An oxygen vacancy defect neighboring a scandium substitutional on hafnium in ZrHfO₄ in Pc, no. 7 (polar orthorhombic phase, Hf and Zr in alternate (001) planes, charge 0, spin 1/2, on the O site with 2 Hf and 1 Zr at a mean 2.11 Å, about C1 symmetry, nucleus: Zr with 6 O at 2.02 to 2.22 Å, with the most spin) was studied in r2SCAN on HSE06 geometries (remark: the isotropic part lacks core polarization; in a test radical the isotropic part was over 25% off the all-electron value), where its axial ⁹¹Zr hyperfine coupling b (A∥ = a + 2b) equals -10.2 MHz.
Within HSE06 hybrid DFT, a tellurium substitutional on oxygen in monoclinic ZrO₂ (charge -1, spin 1/2, on the O site with 3 Zr at a mean 2.09 Å, about C1 symmetry, nucleus: Zr with 6 O at 2.11 to 2.26 Å and 1 Te at 2.60 Å, with the most spin) (remark: hardly checked against measurements for such a metal; the orbital term is left out, and may be large; the isotropic part lacks core polarization) is found to have an axial ⁹¹Zr hyperfine coupling b (A∥ = a + 2b) of 11.4 MHz.